Calculations on an Al atom (bonded to 3 C, and to F of the surface) of intact adsorbed AlMe3 on AlN(0001) slab with three F adatoms per four first-layer Al atoms (at a coverage of 1.00/nm²) with PBEsol ΔSCF on r2SCAN+rVV10 geometries (remark: its lab check passed, but had no case like this; the slab has an unscreened polarization field; the slab's own field lowers the top's lines by roughly 0.55 eV against the substrate's; its calibration, in a metal, may not carry over; a bond of the surface opens) yield a BE(Al 2p3/2) relative to E_vac of the surface prior to adsorption (single-line experimental calibration) of 80.61 eV.